HSE06 run on Pt2SSe3, Sb substituting for Se (site 5 of 6) in a sheet, 16.7% Sb (remark: doubtful) finished: vacuum work function = 6.01 eV
HSE06 run on MoRu3Si2, film, in (110) orientation,, about 8 Å thick (on the ordered crystal's own axes), with Co for the outermost Ru finished: vacuum work function = 4.70 eV
r2SCAN+SOC run on TiBi2 (Fddd), (100) surface, 4.3 Å film finished: vacuum work function = 4.38 eV
HSE06 run on PtSbAs (#14), (100) face, 12.5 Å film finished: vacuum work function = 4.91 eV
r2SCAN run on Au2CuSn3 (#63), (010) face, 11.2 Å film (remark: doubtful) finished: vacuum work function = 4.40 eV
HSE06 run on CrCo5Ga4 (#123), (110) face, 4.0 Å film (remark: doubtful) finished: vacuum work function = 4.39 eV
PBEsol run on Ba4Mg5La (#123), (110) face, 8.9 Å film finished: vacuum work function = 2.69 eV
HSE06 run on HfTiCu (I4mm), (110) surface, 4.3 Å film finished: vacuum work function = 4.18 eV
PBEsol run on TiRh2Al3, (110) film, about 8 Å thick (on the ordered crystal's own axes) finished: vacuum work function = 4.56 eV
rev-vdW-DF2 run on Hf2Sn (I4/mmm), (001) surface, 14.4 Å film finished: vacuum work function = 4.09 eV
PBEsol run on Ba2Pd6AlSb (#166), (11-20) face, 13.7 Å film (remark: doubtful: the cells may differ in a second way, such as a distortion that only some of them made, so their differences needn't come from the stated change) finished: vacuum work function = 4.04 eV
PBEsol run on OsTlO3 (#148), (11-20) face, 10.9 Å film finished: vacuum work function = 4.16 eV